Calculated properties

crystal & symmetry & method & calculated largest energy gap near the Fermi level [eV] & calculated gap between the highest occupied and lowest unoccupied levels [eV] \\
\hline
LuO8ScTa2 & P2 & HSE06 & 5.774 & 5.774 \\